Calculations on a (11-20)-oriented InGa4P5 surface [R3m, no. 160] (3.9 Å film) with hybrid DFT (HSE06) yield a computed smallest valence-to-conduction band gap at the same k-point of 2.782 eV. Calculations on HfTa5W6 [C2/m, no. 12] with HSEsol yield an electronic density of states near the Fermi level (within about 0.4 eV) of 0.742 states/eV per atom. With AM05, we obtain for As-site Bi (next to 4 Ga) in In2Ga2BAs5 [I-4m2, no. 119] (1 in 25) (remark: doubtful: it includes the strain energy of another functional's geometry) a substitutional energy of 1.19 eV. With HISS, we obtain for Ti-site Zr (next to 8 Al, 1 Ta and 3 Ti) in Ti5TaAl6 [Cmmm, no. 65] (1 in 15) an electronic density of states near the Fermi level (within about 0.4 eV) of 0.445 states/eV per atom. With hybrid DFT (HSE06), we obtain for a two-dimensional structure of Bi2STeI2 (remark: doubtful) an electron affinity of 4.62 eV. With HSEsol, we obtain for Pt substituting for Ir in Rb3IrO4 [I4/mmm] (1 in 4) (remark: doubtful: the cells may be in different spin or electronic states, so their differences needn't come from the stated change) a total spin moment m_s of the cell of 3 μ_B. Calculations on a neutral O vacancy (next to 2 Hf and 1 Nb) in TiHf2NbO8 [Cmmm, no. 65] (24-atom cell) with DFT (r2SCAN) (remark: doubtful: the cell's symmetry or starting geometry may have kept it from a lower structure) yield an average displacement of first-nearest-neighbor atoms away from the defect site of -0.069 angstrom and a largest displacement of a host atom of 0.169 angstrom. Calculations on a (0001)-oriented Ta3W surface [R-3m, no. 166] (4.7 Å film) with DFT (PBEsol) yield an electronic density of states near the Fermi level (within about 0.2 eV) of 1.079 states/eV per atom. Calculations on a neutral Nb-on-Hf antisite defect (site 2 of 2) in Hf3ZrNb2N6 [P-6m2, no. 187] (48-atom cell) with DFT (PBEsol) yield an electronic density of states near the Fermi level (within about 0.4 eV) of 0.359 states/eV per atom. With hybrid DFT (HSE06), we obtain for Al substituting for Ga in Sc3GaO [P63/mmc] (1 in 6) a substitutional energy of 0.28 eV. With MEAM (force field), we obtain for the (311) surface of L12 PdCu3 [Pm-3m] (6.6 Å film) a surface formation energy of 1.53 J/m². Calculations on N-site O (site 3 of 4) in Hf6ZrN7 [C2/m, no. 12] (1 in 21) with HSE03 yield an electronic density of states near the Fermi level (within about 0.4 eV) of 0.277 states/eV per atom. Calculations on copper germanium sulfide [Cm, no. 8] with vdW-DF3-opt2 yield an electronic density of states near the Fermi level (within about 0.4 eV) of 0.141 states/eV per atom. With DFT (PBEsol), we obtain for MgZrRh [P4/nmm, no. 129] a minimum optical phonon frequency ω_min at the Γ point (imaginary modes negative) of 91.95 1/cm. Calculations on a (100)-oriented SrTe3 surface [P-421m, no. 113] (7.8 Å film) with DFT (PBEsol) yield an avg. NN distance r_NN of 3.068 angstrom, a film thickness t from the outermost nuclear positions of 6.880 angstrom and a shortest interatomic distance of 2.940 angstrom. With optPBE-vdW, we obtain for the (110) surface of CaSn2S3 [I4/mmm] (11.4 Å film) an electron affinity of 3.00 eV.